Simulation summary

DFT (r2SCAN) run on Si: silicon with 1 B and 1 C added, in charge state +1, structure 4bbdd0 finished: energy relative to the starting structure = -0.46 eV
DFT (PBE) run on AuBa (1 0 0) surface (Pnma) finished: electron work function = 2.08 eV
VASP (PBEsol with hybrid band edges) run on solid solution of 30 mol% MoS2 in MoSe2, Nb-doped at a level of 10^19.5 cm⁻³, grown under hydrogen (10^−4 bar, 900 °C, anion share 0.75) and thermally annealed at 550 °C (remark: hydrogen from H2 or its compound with the anion, whichever gives it the lower chemical potential; in holes, at the solubility limit) finished: log10 of the doping limit per cubic centimeter = 20.23
DFT (r2SCAN) run on Li4SiTeS3 (Pnma) finished: atomic volume = 20.2 A^3/atom
B3LYP-D3(BJ) run on SiMe(tBu)(iPr)(OMe), 240 °C finished: transition-state energy on oxide = 0.97 eV, ΔE of reaction on oxide = -0.45 eV
DFT (PBEsol) run on ReW3GeAs5 (Cm) finished: atomic volume = 16.9 A^3/atom
DFT (PBE) run on CuBaLiGe (P21/m) finished: net magnetization = 0.00 μB/atom
DFT (r2SCAN) run on PtScTm (Pnma), point defect H_i (remark: 4f moments left out) finished: binding energy of a single interstitial H atom = 0.49 eV, relaxation volume of one H interstitial = 1.9 Å^3, change in total magnetic moment of the cell on adding one H atom = 0.00 μ_B
DFT (r2SCAN) run on L12 PbPd3 (1 1 0) surface finished: electron work function = 4.28 eV
r2SCAN+rVV10 run on CsSnCl3 (Pnma) finished: ρ = 3.57 g/cm3, decomposition energy (negative if stable) = 23 meV per atom, E_coh = 3.34 eV atom⁻¹; vs experiment: CsSnCl3 (monoclinic, P21/c): density 3.46 g/cm³ (single crystal, X-ray density)
DFT (r2SCAN) run on BaRu2B2 (I4/mmm) finished: atomic volume = 18.1 A^3/atom
DFT (r2SCAN) run on UPt2 (Cmcm) finished: ρ = 17.68 g/cm3, decomposition energy (negative if stable) = 47 meV per atom, E_coh = 6.52 eV atom⁻¹, DOS at E_F = 0.68 per eV per atom
DFT (r2SCAN) run on InBS3 (Cc) finished: atomic volume = 19.1 A^3/atom
DFT (r2SCAN) run on C15 LaMg2 (Fd-3m), interstitial H finished: binding energy of a single interstitial H atom = 0.45 eV, relaxation volume of one H interstitial = 3.0 Å^3, change in total magnetic moment of the cell on adding one H atom = 0.00 μ_B
DFT (r2SCAN) run on La4N2S3 (Pnnm) finished: ρ = 5.25 g/cm3, decomposition energy (negative if stable) = -50 meV per atom, E_coh = 6.01 eV atom⁻¹
DFT (r2SCAN) run on Al4HoLa (F-43m), point defect H_i (remark: 4f moments left out) finished: binding energy of a single interstitial H atom = -0.11 eV, relaxation volume of one H interstitial = 3.7 Å^3, change in total magnetic moment of the cell on adding one H atom = 0.00 μ_B